Computed values

The Hᵢ defect in cubic Sc₂O₃ (Ia3̄, no. 206) (charge -1, atom: Sc with 6 O at 2.07 to 2.26 Å and 1 H at 2.10 Å, 2.1 Å from the defect) was studied in HSE06 ΔSCF on r2SCAN geometries (remark: such values missed their lab check, which had only other elements), where its Sc 2p BE shift referenced to the same crystallographic site in the pristine host equals -0.44 eV and its Sc 2p core-level binding energy shift relative to the average over Sc sites in the perfect crystal equals -0.47 eV.